Computed values

Within r2SCAN+rVV10, from the optical spectrum, rhombohedral Ni3Co4 [R-3m, No. 166] is found to have a Drude plasma frequency of 7.15 eV. Nb4FeSi [P4/mcc] was studied in r2SCAN, from the optical spectrum, where its Drude plasma frequency equals 2.00 eV. Within r2SCAN, from the optical spectrum, orthorhombic Sc4Sb3Se [Cmmm, No. 65] is found to have a Drude plasma frequency of 3.46 eV. anti-ThCr2Si2-type BiLa2O2 was studied in r2SCAN, from the optical spectrum, where its Drude plasma frequency equals 4.14 eV. HfNiGa [P-62m] was studied in r2SCAN, from the optical spectrum, where its Drude plasma frequency equals 3.06 eV. Within r2SCAN, from the optical spectrum, tetragonal Ta3Si2 [P4/mbm, No. 127] is found to have a Drude plasma frequency of 4.26 eV. monoclinic Ga2Bi5O12 [C2/m, No. 12] was studied in r2SCAN, from the optical spectrum, where its Drude plasma frequency equals 0.93 eV. rhombohedral VMnS3 [R-3, No. 148] was studied in r2SCAN, from the optical spectrum, where its Drude plasma frequency equals 1.37 eV. Within r2SCAN, from the optical spectrum, tetragonal SnAg2Pd5 [I4/mmm, No. 139] is found to have a Drude plasma frequency of 3.34 eV. orthorhombic Mo13Ti3 [Amm2, No. 38] was studied in r2SCAN+rVV10, from the optical spectrum, where its Drude plasma frequency equals 6.16 eV. Within r2SCAN, from the optical spectrum, NbW [Cmmm] is found to have a Drude plasma frequency of 8.05 eV. tetragonal Bi4InLa2 [P-4m2, No. 115] was studied in r2SCAN+rVV10, from the optical spectrum, where its Drude plasma frequency equals 4.11 eV.